Simulation summary

According to r2SCAN+rVV10, a single Mn atom adsorbed on Cu(100) at a biaxial strain of −1.5% (remark: not checked against measurements) has an Ea for hopping along the fast-diffusion direction of 0.400 eV.